DFT results

| Formula | Symmetry | System | Functional | Result |
|---|---|---|---|---|
| CuGaAsCl | I2_12_12_1, #24 | - | DFT-PBE | distance from As to its farthest first-shell neighbor 2.414 Å |
| Nb2AsP | Imm2, #44 | +1% uniaxial deformation along [100] | DFT-PBE | distance from As to its farthest first-shell neighbor 2.630 Å; average lateral strain -0.311 % |
| InGaAsSb | Pmm2, #25 | -1.5% biaxial strain parallel to (001) | DFT-PBEsol | distance from As to its farthest first-shell neighbor 2.627 Å; ε_zz (z normal to the (001) plane) 1.530 % |
| InGaPAs | Pmn2_1, #31 | -2% biaxial strain parallel to (001) | DFT-PBE | distance from As to its farthest first-shell neighbor 2.654 Å; ε_zz (z normal to the (001) plane) 1.876 % |
| B6N5As | Cm | at 8 GPa | DFT (r2SCAN) | distance from As to its farthest first-shell neighbor 1.894 Å; relative volume change -2.559 % |
| Ga2AsSb | Pmc2_1, #26 | -2% uniaxial deformation along [100] | DFT-PBE | distance from As to its farthest first-shell neighbor 2.511 Å; average lateral strain 0.420 % |
| arsenopyrite (iron sulfarsenide) | - | -1% biaxial strain parallel to (100) | DFT (LDA) | distance from As to its farthest first-shell neighbor 2.365 Å; ε_zz (z normal to the (100) plane) 0.366 % |
| InGa3P2As2 | Pmm2 | - | DFT-PBEsol | distance from As to its farthest first-shell neighbor 2.588 Å |
| AsB3O6 | C2, #5 | +3% uniaxial deformation along [001] | DFT (r2SCAN) | distance from As to its farthest first-shell neighbor 1.766 Å; average lateral strain -0.045 % |
| Cd2As3I | C2/c, #15 | +1.5% biaxial strain parallel to (001) | DFT-PBEsol | distance from As to its farthest first-shell neighbor 2.719 Å; ε_zz (z normal to the (001) plane) -1.074 % |
| GaAl2As3 | Imm2, #44 | under 3 GPa pressure | DFT-PBEsol | distance from As to its farthest first-shell neighbor 2.429 Å; relative volume change -3.779 % |
| FeAs4 | C2/c, #15 | +3% biaxial strain parallel to (100) | DFT-PBEsol | distance from As to its farthest first-shell neighbor 2.608 Å; ε_zz (z normal to the (100) plane) -1.594 % |
| Mg3PAs | Pmm2, #25 | - | DFT-PBEsol | distance from As to its farthest first-shell neighbor 2.702 Å |
| Ga5As3Sb2 | Cm, #8 | -2.25% biaxial strain parallel to (001) | DFT-PBE | distance from As to its farthest first-shell neighbor 2.506 Å; ε_zz (z normal to the (001) plane) 1.657 % |
| InGaAlAs3 | Cm | -1% uniaxial strain along [001] | DFT-PBEsol | distance from As to its farthest first-shell neighbor 2.634 Å; average lateral strain 0.341 % |
| GaAl4As5 | Cm, #8 | -2% uniaxial deformation along [001] | DFT (r2SCAN) | distance from As to its farthest first-shell neighbor 2.457 Å; average lateral strain 0.401 % |